Computed values

Q: What does r²SCAN give for FePd2Be3 (P4/mmm)?
A: The bulk modulus is 167 GPa.

Task: estimate the r²SCAN result for Ti2Rh2In (P4/mbm).
Answer: density 8.50 g/cm³, energy above competing phases 25 meV/atom, cohesive energy 5.22 eV/atom and states at Fermi level 0.77 per eV per atom